{"compound": "KRbFBr", "space_group": "Pmmm", "system": "at 2 GPa", "method": "HSE06@PBE", "theoretical smallest direct gap [eV]": 5.985}
{"compound": "Zr₃HfO₈", "space_group": "P1", "system": "+3% [001] uniaxial strain", "method": "HSE06@PBE", "theoretical smallest direct gap [eV]": 5.782}